ordered Sb2Se0.5Te2.5(010) (C2/m, No. 12), thickness t = 8.5 Å by revPBE -> valence band maximum below the vacuum level 4.60 eV
WSSe (Cm), sheet, 1 layer by DFT-LDA (remark: doubtful) -> valence band maximum below the vacuum level 5.74 eV
Mg2Sn2As3(11-20) (R3m, No. 160), thickness t = 8.1 Å by DFT (PBEsol) -> valence band maximum below the vacuum level 4.28 eV
brucite MgH2O2 (P-3m1), sheet, 5 layers by PBE+D3(BJ) -> valence band maximum below the vacuum level 4.47 eV
2H-silicon carbide(10-10) (P63mc, No. 186), 5.3-Å-thick slab passivated with hydrogen by RPBE -> valence band maximum below the vacuum level 5.00 eV
Mg2CdZnO4(11-20) (P3m1, No. 156), thickness t = 4.9 Å by r2SCAN+D4 -> valence band maximum below the vacuum level 5.77 eV
Na2ReI3Br3, 2D sheet by DFT (PBE) -> valence band maximum below the vacuum level 6.06 eV
wurtzite gallium nitride(10-10), thickness t = 5.5 Å by PBEsol+D3(BJ) -> valence band maximum below the vacuum level 5.81 eV [observed: GaN (P63mc): ionisation energy = 7.5 eV (p-type; sum of electron affinity and band gap)]
YInB2N4(010) (Cm, No. 8), thickness t = 5.8 Å by DFT (PBEsol) -> valence band maximum below the vacuum level 4.23 eV
wurtzite CdS (P63mc), (11-20) surface, 4.1 Å film by DFT (PBEsol) -> valence band maximum below the vacuum level 6.14 eV [observed: CdS (P63mc): ionisation energy = 7.21 eV]
In2SbBi(11-20) (R3m, No. 160), thickness t = 9.5 Å by PBE+rVV10L -> valence band maximum below the vacuum level 4.36 eV
Zn3Si2GeN6(10-10) (P31m, No. 157), thickness t = 9.4 Å by DFT-LDA -> valence band maximum below the vacuum level 5.56 eV